Computed values

[r²SCAN] C8CrTa8V in P4/m (remark: doubtful: the cells may be in different spin or electronic states, so their differences needn't come from the stated change): excess enthalpy over a mechanical mixture of I4/m Ta4CrC4 and I4/m Ta4VC4 = -24.87 meV atom⁻¹